Calculated properties

With HSE06 on r²SCAN geometries, we obtain for a Ga atom (bonded to 4 O at 1.82 to 1.87 Å) in a-Ga-Zn-O (cation ratio Ga:Zn = 1:1) (quenched structure 4, no defects) (remark: such values missed their lab check; a learned potential made the glass) a ⁷¹Ga quadrupole coupling C_Q (eQV_zz/h) of -14.0 MHz.

With HSE06 on r²SCAN geometries, we obtain for a Ga atom (bonded to 4 O; 3.39 Å from the defect) at an O vacancy holding two H (charge 0; as two H on metals; the missing O was bonded to 3 Ga; nearest metals Ga at 1.7 Å, Ga at 1.9 Å, Ga at 2.3 Å, Ga at 3.3 Å and Ga at 3.4 Å) in a-Ga-Zn-O (cation ratio Ga:Zn = 5:1) (remark: such values missed their lab check; a learned potential made the glass; the sign means little, as η is near 1) a ⁷¹Ga quadrupole coupling C_Q (eQV_zz/h) of -16.1 MHz.